Simulation summary

Formula, Space group, Theory, Result
BiCaFSe₂, "P4/nmm, No. 129", r²SCAN shifted to the HSE06 gap + spin-orbit coupling, refractive index at 589 nm 2.66
CaO₆OsSr₂, "P2₁/c, No. 14", r²SCAN shifted to the HSE06 gap, refractive index at 589 nm 1.83
LiCu2F4, P21/m, r²SCAN shifted to the HSE06 gap, refractive index at 589 nm 1.00
Ba₂Br₈CeRb, "P2/m, No. 10", r²SCAN+U shifted to the HSE06 gap, refractive index at 589 nm at 15° to the c axis 1.60; refractive index at 589 nm for light polarized at 14° to a 1.62; index of refraction along b at a wavelength of 589 nm 1.64
Ca₅F₂N₄Ta, "Amm2, No. 38", r²SCAN shifted to the HSE06 gap, "n (E ∥ a, λ = 589 nm) 0.87; index of refraction along b at a wavelength of 589 nm 2.22; index of refraction along c at a wavelength of 589 nm 2.20"
F₄Ra, "R3̄m, No. 166", r²SCAN shifted to the HSE06 gap, refractive index at 589 nm 2.32; 589 nm birefringence 2.389; Abbe number Vd 3.7
C16H8F2N2O2, P21/c, r²SCAN+rVV10 shifted to the HSE06 gap, refractive index at 589 nm 1.22
SrAgW2O8, P-1, r²SCAN shifted to the HSE06 gap, refractive index at 589 nm 1.81
Ag₇CoF₁₂, "P1̄, No. 2", r²SCAN+U shifted to the HSE06 gap, refractive index at 589 nm 1.16
Ag₂F₇Sn, "C2/c, No. 15", r²SCAN shifted to the HSE06 gap, refractive index at 589 nm 1.33
Sr₃Fe₂CmO₈, "Amm2, No. 38", r²SCAN+U shifted to the HSE06 gap, refractive index at 589 nm 1.51
BaLa₃O₁₂Ti₄, "P1, No. 1", r²SCAN+U shifted to the HSE06 gap, refractive index at 589 nm for light polarized at 44° to a 1.54; refractive index at 589 nm for light polarized at 44° to b 2.32
IO₈PaS₂, "P3̄m1, No. 164", r²SCAN shifted to the HSE06 gap, refractive index at 589 nm 2.16
Br₅IZr₂, "Amm2, No. 38", r²SCAN+rVV10 shifted to the HSE06 gap, refractive index at 589 nm 1.70
Bi₂CeK₃Se₆, "C2/m, No. 12", r²SCAN+rVV10 shifted to the HSE06 gap, "refractive index at 589 nm normal to the ab plane 2.40; index of refraction along b at a wavelength of 589 nm 2.62; n (E ∥ a, λ = 589 nm) 2.62"
C₂₈H₄₀O₂, "P1̄, No. 2", r²SCAN+rVV10 shifted to the HSE06 gap, refractive index at 589 nm 3.37
Cu₂H₂KO₁₀S₂, "C2/m, No. 12", r²SCAN shifted to the HSE06 gap, refractive index at 589 nm at 23° to the c axis 1.78; refractive index at 589 nm for light polarized at 50° to a 2.24; refractive index at 589 nm for light polarized at 11° to b 3.05
Mn₃O₁₀Zn, "P1, No. 1", r²SCAN+U+rVV10 shifted to the HSE06 gap, refractive index at 589 nm for light polarized at 56° to a 2.25; refractive index at 589 nm for light polarized at 27° to b 2.26
Br₆RbRuTl, "P312, No. 149", r²SCAN+rVV10 shifted to the HSE06 gap, refractive index at 589 nm 0.86
C28H16N4O2S2, P-1, r²SCAN+rVV10 shifted to the HSE06 gap, refractive index at 589 nm 1.62
C8H10FeO4, P-1, r²SCAN+rVV10 shifted to the HSE06 gap, refractive index at 589 nm for light polarized at 15° to b 1.61; refractive index at 589 nm at 11° to the c axis 1.63; refractive index at 589 nm for light polarized at 36° to a 1.96
lithium iridate, "P1̄, No. 2", r²SCAN shifted to the HSE06 gap, refractive index at 589 nm at 27° to the c axis 2.31; refractive index at 589 nm for light polarized at 57° to b 2.90; refractive index at 589 nm for light polarized at 30° to a 5.35
LiBaPuS3, P21/m, r²SCAN+rVV10 shifted to the HSE06 gap, refractive index at 589 nm for light polarized at 34° to a 2.35; refractive index at 589 nm at 48° to the c axis 2.69; index of refraction along b at a wavelength of 589 nm 2.84
AgCaO₈W₂, "P1̄, No. 2", r²SCAN shifted to the HSE06 gap, refractive index at 589 nm 1.91
Br₈GaNpSn₂, "P2/m, No. 10", r²SCAN+rVV10 shifted to the HSE06 gap, index of refraction along b at a wavelength of 589 nm 2.21; refractive index at 589 nm at 19° to the c axis 2.23; refractive index at 589 nm for light polarized at 20° to a 2.27
Br₄FeLi₂, "Cmmm, No. 65", r²SCAN+U shifted to the HSE06 gap, "n (E ∥ a, λ = 589 nm) 1.91; index of refraction along b at a wavelength of 589 nm 1.95; index of refraction along c at a wavelength of 589 nm 1.94"
F₆HgLiMg, "C2/c, No. 15", r²SCAN shifted to the HSE06 gap, refractive index at 589 nm 0.80